When Ba3SrNb2O9 (P63/mmc) (+3% biaxial strain in the (0001) plane) is calculated with r2SCAN, the calculated band gap is 3.72 eV. When rhombohedral C1 Pb6 Si3 (R3m) is calculated with rMS-RPBEl, the calculated band gap is 0.00 eV. We ran B1WC on monoclinic Ge1 S1 Se3 Sn1 (P21/m) ((100) biaxial strain, ε = +3%) and found that its calculated band gap is 1.04 eV. When orthorhombic Al5 Nb1 Ti6 (Cmmm) ((010) biaxial strain, ε∥ = +2.4%, ε⊥ = 0) is calculated with HSE06, the calculated band gap is 0.00 eV. When orthorhombic Ge2 N2 O1 (Cmc21) (under uniaxial strain of -0.75% in the [100] direction) is calculated with HSE06, the calculated band gap is 4.58 eV. When orthorhombic Hf2 O8 Ti1 V1 (C222) ((100) biaxial strain, ε = -2%) is calculated with HSE06 (remark: doubtful: the cells may be in different spin or electronic states, so their differences needn't come from the stated change), the calculated band gap is 1.81 eV. When trigonal Ba3 O9 Pb1 Sn2 (P-3m1) is calculated with M06-SX, the calculated band gap is 2.05 eV. We ran DD-r2SCANH+SOC on monoclinic Br1 C5 F3 O1 S1 (P21/c) and found that its calculated band gap is 6.06 eV. When Mo4ReS9Te (Cm) is calculated with HSE03, the calculated band gap is 0.00 eV. When orthorhombic Co1 Gd1 Ge3 (Pmn21) is calculated with HSE06, the calculated band gap is 0.00 eV. We ran PBEsol on tetragonal Hf2 In1 Os1 (P4/mmm) (fixed Hf2FeIn cell) and found that its calculated band gap is 0.00 eV. We ran rVV10 on C8H5IN2O6 (P-1) and found that its calculated band gap is 1.98 eV. We ran r2SCAN on orthorhombic strontium hafnium oxide (SrHfO3) (Cmcm) and found that its calculated band gap is 4.56 eV. In the lab, SrHfO3 (cubic perovskite, Pm-3m) shows a band gap of 6.1 eV. We ran LDA+SOC on hexagonal Se8 Ta1 W3 (P-6m2) and found that its calculated band gap is 0.00 eV. When orthorhombic Cu2 Nb1 Sn4 Zr1 (Cmm2) (Cmm2 ordered phase) is calculated with r2SCAN, the calculated band gap is 0.00 eV. When K2AuCuSe2 (C2/m) (+1.5% biaxial strain in the (010) plane) is calculated with HSE06, the calculated band gap is 2.38 eV.